We ran rev-vdW-DF2 on the band of the O-H stretch of weakly hydrogen-bonded OH bonded to La and Si (mixed with the O-H stretch of weakly hydrogen-bonded OH bonded to Si; one mode per cell) at the reacting site after the step La-O-H* + Hf(NMe2)4 → La-O-Hf(NMe2)3* + HNMe2 (earlier: LaCp3 binds at O-H and loses Cp as CpH, then H2O replaces the grafted group's Cp with OH, releasing CpH (twice)) on hydroxylated (101) face of α-cristobalite SiO$_2$ with 4.9 OH nm⁻² present as single silanols (1.6 nm² cell) (remark: other bonds also changed, which the equation doesn't show; the product may have lower forms) and found that its mean length of the bonds involved in the stretch is 0.982 Å.